DFT results

optB88-vdW//r2SCAN+rVV10 predicts that tetrakis(dimethylamido)hafnium adsorbed on a full inhibitor layer of methanesulfonic acid (bound by MeSO3H + NH2* → CH3SO3* + NH3; 3.4 per nm²) on amorphous Si3N4 with 4.3 NH2 and 4.3 NH per 100 Å² of surface (1.16 nm² cell) (remark: not checked against measurements; one patch of a glass that a learned potential made; the slab has a lower form) has a ΔE_ads for the molecularly adsorbed state (negative = stable) of -1.02 eV. rev-vdW-DF2//r2SCAN+rVV10 gives Mo(CO)6 adsorbed on a-SiO2 (F coverage: 4.1 nm⁻²) (1.45 nm² cell) (remark: not checked against measurements; one patch of a glass that a learned potential made; the slab has a lower form) a ΔE_ads for the molecularly adsorbed state (negative = stable) of -0.51 eV. rev-vdW-DF2//r2SCAN+rVV10 predicts that tetrakis(dimethylamido)hafnium adsorbed on a full inhibitor layer of HCOOH (bound by HCOOH → CHO2* + ½ H2; 6.7 per nm²) on bare Cu(111) (1.48 nm² cell) (remark: not checked against measurements) has a ΔE_ads for the molecularly adsorbed state (negative = stable) of -0.82 eV. rev-vdW-DF2//r2SCAN+rVV10 gives (cyclopentadienyl)tris(dimethylamido)hafnium adsorbed on a full inhibitor layer of butanoic acid (bound by nPrCOOH → C4H7O2* + ½ H2; 6.3 per nm²), less one molecule per cell, on bare ruthenium(0001) (1.57 nm² cell) (remark: not checked against measurements) a ΔE_ads for the molecularly adsorbed state (negative = stable) of -0.51 eV. r2SCAN+rVV10 predicts that (cyclopentadienyl)tris(dimethylamido)hafnium adsorbed on a full inhibitor layer of acetylacetone (enol) (bound by Hacac → C5H7O2* + ½ H2; 2.7 per nm²) on bare W(110) (1.48 nm² cell) (remark: not checked against measurements) has a ΔE_ads for the molecularly adsorbed state (negative = stable) of -0.81 eV. rev-vdW-DF2//r2SCAN+rVV10 gives (1,3-cyclohexadiene)(p-cymene)ruthenium adsorbed on a-HfO2 with a surface OH coverage of 6.7 per nm² (1.19 nm² cell) (remark: not checked against measurements; one patch of a glass that a learned potential made) a ΔE_ads for the molecularly adsorbed state (negative = stable) of -1.16 eV. r2SCAN+rVV10 predicts that MoO2Cl2 adsorbed on a full inhibitor layer of ethanethiol (bound by EtSH + OH* → C2H5S* + H2O; 4.5 per nm²), less one molecule per cell, on a-Al2O3 with a surface OH coverage of 7.2 per nm² (1.11 nm² cell) (remark: not checked against measurements; one patch of a glass that a learned potential made; the slab has a lower form) has a ΔE_ads for the molecularly adsorbed state (negative = stable) of -1.18 eV. r2SCAN+rVV10 gives bis(ethylbenzene)molybdenum adsorbed on a full inhibitor layer of 3-hexyne (bound by hexyne → C6H9* + ½ H2; 2.8 per nm²), less one molecule per cell, on bare (100) face of TiN (1.78 nm² cell) (remark: not checked against measurements; a structure isn't fully relaxed) a ΔE_ads for the molecularly adsorbed state (negative = stable) of -1.05 eV.